Computed values

(2×1)-reconstructed Si(100) carrying one Cl on every dimer atom, etch step (*Ge)2SiCl2 + Cl(g) → (*Ge)SiCl3 + *Ge• (Cl• breaking the Si-Ge back bond, from the Si side; once the site has reacted with 1 Cl2; Ge in place of two of the site's Si neighbours), 1.18 nm² cell / r2SCAN+rVV10 (remark: this method missed its lab check on barriers; includes the strain of a crowded layer; semilocal DFT tends to lower or remove radicals' barriers; the path was followed in a higher electronic state; the saddle may be that of another motion) / intrinsic barrier from the adsorbed state 0.06 eV / reverse activation energy 2.42 eV
methyl-terminated amorphous SiO2 with residual OH (2.8 Si-CH3 and 1.4 OH per nm²), a model of SiOCH, reaction O-H* + SiMe3(NMe2) → O-SiMe3* + HNMe2 (SiMe3(NMe2) = (dimethylamino)trimethylsilane), 1.45 nm² cell / r2SCAN+rVV10 (remark: this method missed its lab check on barriers; one patch of a glass that a learned potential made; the slab may have a lower form) / transition-state energy relative to the adsorbed state 0.56 eV / transition-state energy relative to the separated reactants -0.28 eV
otherwise clean Si(111)-2×2 with adatoms, reaction Cl* + H* → HCl(g) (recombinative desorption) at an adatom and the nearest rest atom (Si-Cl and Ge-H), 1.54 nm² cell / HSE06-D3(BJ)//r2SCAN+rVV10 (remark: r2SCAN+rVV10 missed its lab check on barriers) / activation energy 2.07 eV / ΔE‡_rev (adsorbed products) 0.14 eV / ΔE‡_overall, largest rise from any state to a subsequent one, desorption step included 2.30 eV